Bi2RuFeO6 (R3), +1.6% uniaxial strain along [0001] / CHGNet 0.3.0 (machine-learned potential) / strain energy 0.498 meV atom⁻¹ / uniaxial tensile stress (negative in compression) 0.792 GPa
Ba₂HfZrO₆ (No. 123), +0.75% uniaxial strain parallel to [001] / PET-MAD-S 1.6+D3(BJ) (machine-learned potential) / strain energy 0.754 meV atom⁻¹ / uniaxial tensile stress (negative in compression) 2.193 GPa
Zn₅SSe₃Te (No. 44), +1.6% (001) biaxial strain, out-of-plane dimension fixed / PET-OMAD-S (machine-learned potential) / strain energy 4.721 meV atom⁻¹ / avg. in-plane stress (+ = tension) 1.998 GPa
TaW₇ (No. 12), -0.75% biaxial strain parallel to (001) / PET-MAD-S 1.6 (machine-learned potential) / strain energy 2.175 meV atom⁻¹ / avg. in-plane stress (+ = tension) -2.963 GPa
In₃AlGa₂P₃As₃ (No. 157), +1% (0001) biaxial strain, out-of-plane dimension fixed / PBE / strain energy 2.175 meV atom⁻¹ / avg. in-plane stress (+ = tension) 1.360 GPa
Se₃Cl₂ (No. 14), +1.2% uniaxial strain parallel to [100] / r²SCAN+D3(BJ) / strain energy 0.167 meV atom⁻¹ / uniaxial tensile stress (negative in compression) 0.261 GPa
ZrVC2 (R-3m), -2.4% uniaxial strain along [11-20] / PET-OMAD-S (machine-learned potential) / strain energy 7.815 meV atom⁻¹ / uniaxial tensile stress (negative in compression) -10.10 GPa
SiGe (No. 51), +3% (010) biaxial strain, out-of-plane dimension fixed / LDA / strain energy 23.47 meV atom⁻¹ / avg. in-plane stress (+ = tension) 5.644 GPa
K2MnF4 (I4/mmm), -0.75% uniaxial strain along [110] / SevenNet-l3i5+D3(BJ) (machine-learned potential) / strain energy 0.132 meV atom⁻¹ / uniaxial tensile stress (negative in compression) -0.335 GPa
Cu2PbO2 (C2/c), -1.5% biaxial strain in the (001) plane / PET-OMat-S (machine-learned potential) / strain energy 1.657 meV atom⁻¹ / avg. in-plane stress (+ = tension) -1.074 GPa
Na₂FeO₄ (No. 63), -2.4% (001) biaxial strain, out-of-plane dimension fixed / PET-OMat-S (machine-learned potential) / strain energy 4.385 meV atom⁻¹ / avg. in-plane stress (+ = tension) -2.122 GPa
β-Ge₃N₄ (No. 176), -4.5% biaxial strain parallel to (0001) / CHGNet 0.3.0+D3(BJ) (machine-learned potential) / strain energy 43.58 meV atom⁻¹ / avg. in-plane stress (+ = tension) -12.46 GPa
BaCaMg₂Zn₂ (No. 38), +2% (100) biaxial strain, out-of-plane dimension fixed / MACE-MPA-0 (machine-learned potential) / strain energy 3.946 meV atom⁻¹ / avg. in-plane stress (+ = tension) 1.142 GPa
ScIn₂GaO₆ (No. 146), -3.6% biaxial strain parallel to (0001) / LDA / strain energy 35.11 meV atom⁻¹ / avg. in-plane stress (+ = tension) -13.93 GPa
HfMo₃N₄ (No. 12), +3.6% strain along the [100] axis, no transverse cell relaxation / MACE-MPA-0 (machine-learned potential) / strain energy 23.98 meV atom⁻¹ / uniaxial tensile stress (negative in compression) 18.90 GPa
SnGeSeTe (No. 25), +1.5% biaxial strain parallel to (001) / PBE / strain energy 3.414 meV atom⁻¹ / avg. in-plane stress (+ = tension) 1.228 GPa